## CrFeCoNi [Pm, #6]
DFT (r2SCAN) results
closest Co–Co contact distance: 2.45 angstrom
Cr–Co nearest-neighbor distance: 2.46 angstrom
Fe–Co nearest-neighbor distance: 2.48 angstrom
closest Ni–Ni contact distance: 2.48 angstrom

## NbNiPt2 [Pmmn]
DFT (r2SCAN) results
product of resistivity and electron mean free path along the least favourable axis: 28.5 ×10⁻¹⁶ Ω m²

## Pr₄O₄S₃ [Amm2, #38]
DFT (r2SCAN) results
average volume per atom: 19.6 Å^3/atom

## CsNbBr3Cl3 [R3m]
r2SCAN+SOC results
spin-orbit-induced spin splitting in the valence band: 0.00 meV
spin-orbit-induced spin splitting in the conduction band: 0.00 meV

## Sr₃Co(CN)₃ [P6₃/m, #176]
DFT (r2SCAN) results
calculated smallest direct gap: 1.63 eV

## PaSc2Os3 [P-3m1]
DFT (r2SCAN) results
ΔEf: -0.50 eV per atom

## CdInGaTeSe₃ [P1, #1]
r2SCAN+rVV10 results
E above hull: 18 meV/atom
cohesive energy (E_coh): 3.16 eV per atom
theoretical density: 5.40 g/cc
DFT+SOC formation energy: -0.643 eV per atom

## CuMn5Te8 [F-43m]
r2SCAN+rVV10 results
DOS at EF with SOC: 0.37 per eV per atom